Calculated properties

2.4 O per nm² adsorbed on fully H-capped Ge(111) (one H on every topmost Ge), reaction H2O(g) → O(surface) + H2(g), 1.25 nm² surface cell by rev-vdW-DF2//r2SCAN+rVV10 (remark: r2SCAN+rVV10 missed its lab check on metals) => mean reaction energy (from zero up to this coverage) -0.11 eV